amorphous GeSe network, reaction Ge-Se + HF → Ge-F + H-Se of one molecule with one Ge-Se bond, at one 2.4 Å bond picked as typical, with the attacked Ge bonded to 2 Se and 2 Ge, and the leaving Se to 2 Ge at an angle of 96° to the bond, before the molecule comes
functional: r²SCAN+rVV10
remark: a learned potential made the glass
Bader charge on the attacked Ge atom: 0.44 e
Bader charge of the leaving selenium: -0.52 e

amorphous GeSe2 network, reaction Ge-Se + HCl → Ge-Cl + H-Se of one molecule with one Ge-Se bond, at one 2.35 Å bond picked as typical, with the attacked Ge bonded to 4 Se, and the leaving Se to 2 Ge at an angle of 107° to the bond, in the product
functional: r²SCAN+rVV10
remark: a learned potential made the glass
Bader charge on the attacked Ge atom: 1.16 e
Bader charge of the leaving selenium: -0.28 e
Bader charge q of the Cl from the incoming molecule: -0.57 e
atoms-in-molecules (AIM) net charge of the transferred hydrogen: 0.03 e

amorphous GeO2 network, reaction Ge-O + HBr → Ge-Br + H-O of one molecule with one Ge-O bond, at one 1.76 Å bond picked as typical, with the attacked Ge bonded to 4 O, and the leaving O to 2 Ge at an angle of 116° to the bond, at the transition state
functional: r²SCAN+rVV10
remark: a learned potential made the glass; the highest of 2 saddles; the attacked bond doesn't fully break
Bader charge on the attacked Ge atom: 2.42 e
Bader charge of the leaving oxygen: -1.28 e
Bader charge q of the Br from the incoming molecule: -0.62 e
atoms-in-molecules (AIM) net charge of the transferred hydrogen: 0.66 e